PET-OMat-S+D3(BJ) (machine-learned potential) gives SnSi3C4 [P-43m, no. 215] a formation energy from the elements of 0.03 eV/atom.
vdW-DF-cx predicts that a nanosheet of ZrSnSe4 [C2/m, no. 12] (4 layers) has a N(E) within ~0.2 eV of EF of 0.266 states/eV per atom.
GGA-PBEsol predicts that a nanosheet of CdI2-type HfS2 (4 layers) has a calculated band-gap energy of 0.96 eV. Measurements on bulk HfS2 (P-3m1) find a band gap of 1.96 eV.
rev-vdW-DF2 predicts that CdZnAsPS6 [P1, no. 1] has a calculated band-gap energy of 1.65 eV.
DFT-LDA predicts that AlBP2 [C2/m, no. 12] has a N(E) within ~0.2 eV of EF of 0.085 states/eV per atom.
DFT-LDA predicts that a sheet of BN [P-6m2] (2 layers) has a CBM effective mass of 0.50 m_0.
HSE03 predicts that Al5PAs4 [R3m] has a calculated direct band gap of 2.524 eV.
PET-OMAD-S (machine-learned potential) gives ScAlSb2 [R3m, no. 160] a volume of 31.8 Å³ per atom.
DFT-LDA predicts that TaInPI [P3m1] has a N(E) within ~0.2 eV of EF of 0.570 states/eV per atom and a mean carrier speed at the Fermi energy of 2.607 10⁵ m/s.
GGA-PBEsol gives neutral iron on the aluminum site (Fe_Al) in D03-ordered Fe3Al (32-atom cell) an average nearest-neighbor outward relaxation at the defect site of -0.056 Å and a maximum atomic displacement in the host lattice of 0.056 Å.
SevenNet-0 (machine-learned potential) predicts that a neutral N interstitial in Ge3N4 [P31c] (28-atom cell, N-rich) has an E_f of 3.19 eV.
GGA-PBE gives a nanosheet of PtS2 [P-3m1, no. 164] (1 layer) a conduction band minimum below the vacuum level of 4.49 eV.